Calculated properties

NbZr2CN2(010) (space group Imm2), 6.8 Å film / DFT (r2SCAN) / density of states within about 0.2 eV of the Fermi energy: 0.274 states/eV per atom
PtTiSi2(100) (space group Pmn2_1), 4.0 Å film / RPBE (remark: doubtful: it includes the strain energy of another functional's geometry) / surface energy σ: 1.02 J m⁻²